DFT results

We ran r2SCAN-D4//ωB97X-D3(BJ) on the F-loss channel forming Ir(CO)⁻ in DEA to gaseous IrF(CO) (remark: not checked against measurements; includes a large, rough spin-orbit shift) and found that its thermochemical threshold at 0 K is 3.06 eV. We ran B2GP-PLYP-D3(BJ)//ωB97X-D3(BJ) on gaseous Co(CO)(NO) (name: carbonyl(nitrosyl)cobalt) (remark: not checked against measurements; not a one-electron transition, so may not be a spectrum's first strong band) and found that its VDE of the anion is 2.25 eV. When one impact of a neutral 5 eV Ar atom on (0001) surface of graphite (incidence angle 60° from the surface normal, impact parameters 1.74 and 1.03 Å to two top-layer C atoms, slab at 0 K) is calculated with r2SCAN molecular dynamics (remark: not checked against measurements; one trajectory, not a mean), the final number of broken substrate bonds is 0.00. We ran transition-state theory on r2SCAN+rVV10 on the reaction C3H7Cl2OSi* + H2O → C3H8Cl2OSi + OH* at a full inhibitor layer of trichloro(propyl)silane (bound by Si(nPr)Cl3 + H* → SiC3H7Cl2* + HCl; 2.5 per nm²) on amorphous HfO$_{2}$ surface with an OH density of 6.7 nm⁻² (1.19 nm² periodic slab, gas held at 10 Pa) (remark: this method missed its lab check on layers' densities and losses; one patch of a glass that a learned potential made) and found that its activation energy for reaction out of the adsorbed state from the Arrhenius equation at 250 °C is 0.96 eV, its log10 of the prefactor of the reaction from the adsorbed state in s⁻¹ at 250 °C is 11.6, its log10 of the forward rate constant from the adsorbed state (s⁻¹) at 250 °C is 2.4, its log k$_{b}$ (base 10, backward reaction, s⁻¹) at 250 °C is 10.9, its k$_{B}$ T² d ln k$_{des}$/dT for the gaseous product at 250 °C is 0.75 eV and its log10 of the pre-exponential factor for product desorption in s⁻¹ at 250 °C is 18.6. We ran HISS on a Si vacancy (V_Si) near the interface of SiO$_{2}$ with the polar basal faces of 4H-SiC (1.3 Å into the 4H-SiC from interface 2, the C face, (000-1), of 4H-SiC against SiO2, at a site bonded to 4 C, Fermi level at the VBM of 4H-SiC, against Si) (remark: one site in one model; the defect moves or rebonds away from this site; not checked against measurements) and found that its ΔE$_{f}$, charge state +2 is -0.08 eV, its ΔE$_{f}$, charge state +1 is 1.26 eV, its ΔE$_{f}$, charge state 0 is 4.35 eV, its ΔE$_{f}$, charge state -1 is 7.14 eV and its ΔE$_{f}$, charge state -2 is 11.11 eV. We ran r2SCAN+rVV10//rev-vdW-DF2 on the reaction Ta(N(CH3)2)2(NH2)* → Ta(N(CH3)2)2* + NH2* on N-terminated ε-TaN(10-11) (remark: the same calculation in rev-vdW-DF2 missed its lab check) and found that its E$_{TS}$ − E$_{IS}$, with the adsorbed reactant as initial state is 0.82 eV. We ran PBE0-D3(BJ)//ωB97X-D3(BJ) on the protonolysis reaction AlF$_{3}$(g) + HCOOH(g) → Al(HCOO)F$_{2}$(g) + HF(g) (remark: the same calculation in ωB97M-V missed its lab check on activation energies; the saddle lies below the separated products) and found that its ΔH‡ (298 K, singlet path, vs. separated reactants) is -47.6 kJ mol⁻¹. When the aqueous cleavage of the Si-Si bond of Si(BH3⁻)(SiH3)(OH)-SiH3 (a cluster model of silicon with boron) by OH⁻ (3 further explicit waters, etchant at 1 mol/L, associative path) is calculated with ωB97M-V/SMD//B3LYP-D4 (remark: this method missed its lab check; continuum solvation is poor at so high a charge), the Gibbs free energy of association of the separated reactants into the reactant complex at 25 °C is 11.0 kJ mol⁻¹, the ΔG$_{TS1}$ relative to the sum of the isolated reactants (Si–O bond making, T = 25 °C) is 73.6 kJ mol⁻¹, the Gibbs free energy of the first intermediate (adduct) relative to the separated reactants at 25 °C is 62.3 kJ mol⁻¹, the Gibbs free energy of the second intermediate (bond cleaved, new group on the central atom) relative to the separated reactants at 25 °C is 10.9 kJ mol⁻¹, the free energy of the H-transfer transition state TS3 relative to the isolated reactants at 25 °C is 19.6 kJ mol⁻¹ and the Gibbs free energy change from the separated reactants to the product complex at 25 °C is -76.8 kJ mol⁻¹. When the product adduct in the gas-phase ligand-exchange reaction of Rh(CH$_{2}$CHCH$_{2}$)$_{3}$ with SiH$_{2}$I$_{2}$ to give Rh(CH$_{2}$CHCH$_{2}$)$_{2}$I and SiH$_{2}$ICH$_{2}$CHCH$_{2}$ (in the singlet electronic state) is calculated with ωB97M-V//ωB97X-D3(BJ) (remark: not checked against measurements), the ΔH(298 K) relative to separated reactants is -66.9 kJ mol⁻¹. We ran LAK on r2SCAN geometries on a Zn atom (bonded to 4 O; 2.33 Å from the defect) at interstitial H (charge -1; as a hydroxyl; nearest metals Zn at 2.2 Å, Zn at 2.3 Å, In at 2.5 Å, Zn at 2.7 Å and Zn at 2.9 Å) in non-crystalline In–Ga–Zn oxide with [In]:[Ga]:[Zn] = 1:1:4 (remark: such values missed their lab check; a learned potential made the glass; metals trap two of the electrons, and in HSE06 such forms are almost never as stable as charge +1; includes a lasting rearrangement of the glass) and found that its electric quadrupole interaction constant C_Q(⁶⁷Zn) is 25.7 MHz. We ran scalar-relativistic r2SCAN on a single gas-phase pair of neutral Zr and I atoms (most stable electronic state found, plus sign indicates excess positive charge on the I side) and found that its dipole moment with the atoms 0.35 Å apart is -2.52 D, its dipole moment with the atoms 0.4 Å apart is -1.12 D, its dipole moment with the atoms 0.45 Å apart is -2.28 D, its dipole moment with the atoms 0.5 Å apart is -3.38 D, its dipole moment with the atoms 0.6 Å apart is -3.77 D and its dipole moment with the atoms 0.7 Å apart is 0.70 D. We ran RPBE//r2SCAN+rVV10 on the etch step *AlCl + *Cl → AlCl2(g) (the Al is an adatom, and takes Cl from the terrace) on RuAl(110) bearing 4.0 Cl per nm² on the terrace (periodic surface cell, 1.00 nm² in area) (remark: not checked against measurements; its electronic state is in doubt; r2SCAN+rVV10's magnetism here may be an artefact) and found that its E$_{rxn}$ to the adsorbed product state is 0.04 eV and its reaction energy with the product kept adsorbed in its lowest-energy geometry found is 0.06 eV. When the etch step *PtF3 + *F → PtF4(g) (the Pt is an adatom, and takes F from the terrace) on Pt(111) at a terrace loading of 8.4 F/nm² (periodic surface cell, 1.07 nm² in area) is calculated with r2SCAN+rVV10 (remark: its electronic state is in doubt), the zero-point correction to the activation barrier is -0.01 eV. When a Ga atom (bonded to 4 O; 3.19 Å from the defect) at interstitial H (charge -1; as a hydroxyl; nearest metals In at 2.5 Å, In at 2.5 Å, In at 2.8 Å, In at 3.0 Å and In at 3.1 Å) in amorphous oxide of In and Ga in the atomic ratio 3:1 is calculated with LAK on r2SCAN geometries (remark: such values missed their lab check; a learned potential made the glass; it may ionize in a larger cell; metals trap two of the electrons, and in HSE06 such forms are almost never as stable as charge +1; includes a lasting rearrangement of the glass; the sign means little, as η is near 1), the C_Q (e²qQ/h) of ⁷¹Ga is 18.0 MHz. When a Ga atom (neighbours O at 1.83, 1.84 and 1.89 Å; nearest metal Ga at 2.92 Å; 1.68 Å from the defect) with the most spin in its sphere at an O vacancy (charge +1; the missing O was bonded to 2 Ga and 1 Zn; nearest metals Ga at 1.7 Å, Ga at 1.7 Å, Zn at 2.6 Å, Ga at 3.3 Å and Zn at 3.5 Å) in amorphous In-Ga-Zn oxide (In:Ga:Zn = 1:3:2) is calculated with LAK on r2SCAN geometries (remark: not checked against measurements; a learned potential made the glass; the isotropic part lacks core polarization; this form is never the stable one in HSE06), the Fermi contact term of the ⁶⁹Ga nucleus is 2084 MHz, the principal hyperfine parameter A$_{ii}$(⁶⁹Ga), smallest by absolute value is 2005 MHz, the intermediate-magnitude principal component of the gallium-69 hyperfine interaction is 2007 MHz and the principal ⁶⁹Ga hyperfine coupling constant of largest magnitude is 2241 MHz. When the unimolecular decomposition of PbF⁻ to Pb and F⁻ in vacuum is calculated with ωB97M-V//ωB97X-D3(BJ) (remark: not checked against measurements; an atom's spin-orbit lowering may be too small), the dissociation energy at 0 K is 1.71 eV.